Simulation summary

Task: estimate the rev-vdW-DF2 result for AlHCl₂* dissociation to AlCl₂* + H* at the (0001) surface of ruthenium (remark: this method missed its lab check).
Answer: activation barrier relative to the adsorbed reactant 0.07 eV and transition-state energy referenced to the vapour-phase reactant -2.86 eV

Task: estimate the RPBE//rev-vdW-DF2 result for the reaction N2H4* → 2 NH2* on Mo(110) precovered with 8.9 Cl per nm² (1.12 nm² cell) (remark: the layer rearranges into a higher form than its reference, and a lower one may exist; the reactant is unbound in this method, so this means little).
Answer: activation barrier relative to the adsorbed reactant 0.81 eV